DFT results

We ran DFT-HSE06 on an Al atom (bonded to 4 O at 1.71 to 1.78 Å; 3.0 Å from the defect's centre; 5.8 Å into the amorphous Al2O3 from the interface at the Si face (0001) of 4H-SiC) at an O vacancy (charge +2; 2.9 Å into the amorphous Al2O3 from the interface at the Si face (0001) of 4H-SiC) in a stack of Al2O3 on 4H-SiC(0001) (remark: one small model of the interface; includes a wider rearrangement of the stack; atoms move off their sites) and found that its intrinsic-atomic-orbital (IAO) charge of Al (ground state) is 1.33 e.